Calculated properties

FeMnVTi [P4mm] by DFT-PBEsol → heat of formation -0.36 eV per atom
W2VSi6 [C2/m] by AM05 → DOS within ~0.4 eV of EF 0.275 states/eV per atom
α-quartz GeO2 [P3121], (0001) surface, 5.6 Å film by DFT (r2SCAN) → EA 5.78 eV
ordered BiSBr0.25Cl0.75 [Pm] by LAK (remark: doubtful: it includes the strain energy of another functional's geometry) → mixing energy relative to BiSBr and BiSCl in the Pnma structure 2.266 meV per atom
YSc7In4N12 [I4mm] by MACE-MPA-0+D3(BJ) (machine-learned potential) → heat of formation -1.30 eV per atom
ordered Sn0.75Ge0.25Te [Pm-3m] by DFT-PBEsol (remark: doubtful: the cell and its end members may not have kept one structure) → mixing energy relative to SnTe and GeTe in the Fm-3m structure 24.50 meV per atom
BiCdS2Br(0 1 0) surface [C2/m], film thickness 8.0 Å by DFT (LDA) (remark: doubtful: it includes the strain energy of another functional's geometry) → surface formation energy 0.48 J/m^2
CuPt-ordered InAs0.5Sb0.5(11-20) surface, film thickness 6.7 Å by DFT-PBEsol → mean nearest-neighbour distance 2.682 Å, geometric slab thickness excluding atomic radii 5.196 Å, shortest nearest-neighbor distance 2.615 Å
BaSrTi2O6 [Amm2] by DFT-PBE → average ε∞ 5.888, zero-frequency electronic refractive index (directional average) 2.426; vs measured: Ba0.5Sr0.5TiO3 (alloy, Pm-3m): electronic permittivity = 5.37 (298 K, square of refractive index, film deposited at 0% OMR, refractive index squared), refractive index = 2.37 (film, at 600 nm, 298 K)
corundum-type Ti2O3(0001) surface [R-3c], film thickness 6.9 Å by RPBE → surface formation energy 1.38 J/m^2
ordered Ga0.5In0.5P [C2/m], As_P center, 1 out of 18 by DFT (LDA) (remark: doubtful: it includes the strain energy of another functional's geometry) → substitutional energy 0.01 eV
Cs2RbTaO8 [I-42m] by DFT (LDA) → density ρ 5.489 g/cm^3, mean nearest-neighbour distance 1.848 Å, length of lattice vector a 7.205 Å, unit-cell parameter c 7.695 Å, average bond length from Rb to its 8 closest atoms 2.893 Å, average bond length from Cs to its 8 closest atoms 2.993 Å
Ga5P3NAs [Cm] by PET-MAD-S 1.6 (machine-learned potential) → bulk modulus B 87 GPa
In3Se2S [Cm] by PET-OMAD-S+D3(BJ) (machine-learned potential) → bulk modulus B 34 GPa
Sc2GaBAl4N8 [I-4m2] by r2SCAN+rVV10 → computed energy band gap 3.02 eV
CdO, (110) surface slab, ≈14 Å thick, Cd → Mg substitution at the outermost Cd sites by HSE06@PBE → E_vac − E_VBM 6.23 eV
Sb2Ge3O9, Al substituting for Ge in a sheet, 1 in 6 by DFT (r2SCAN) → total magnetization of the cell 1 Bohr magnetons, maximum local spin moment 0.242 Bohr magnetons
Bi3AlGa2(1 0 0) surface [I-4m2], film thickness 9.0 Å by DFT-PBEsol → EA 4.02 eV
HfS2 [P63/mmc], atomically thin sheet, 1 layer thick by PBE+D3(BJ) → heat of formation -1.40 eV per atom
ordered GaP0.5Sb0.5 [R3m], neutral V_Ga center (next to 3 P and 1 Sb), 32-atom supercell, elemental reference states by DFT-PBEsol (remark: doubtful) → energy of formation 1.92 eV
Bi2V2O7Cl [P1], far pair by LDA+U → total magnetization of the cell 2 Bohr magnetons, maximum local spin moment 0.982 Bohr magnetons
ordered CdSe0.5S0.25Te0.25 [Pmm2] by DFT (r2SCAN) → length of lattice vector a 4.372 Å, b-axis length 8.761 Å, unit-cell parameter c 6.146 Å, density ρ 5.413 g/cm^3, mean nearest-neighbour distance 2.628 Å, average bond length from Cd to its 4 closest atoms 2.678 Å
bcc In(1 1 1) surface, film thickness 5.5 Å by r2SCAN+SOC → surface formation energy 0.33 J/m^2; vs measured: In (I4/mmm): mean surface energy = 0.63 J/m² (generally measured just below the melting point)
GeCrTe3 [R-3], sheet, 1 layer by rev-vdW-DF2 → cleavage energy Ecl 0.32 J/m^2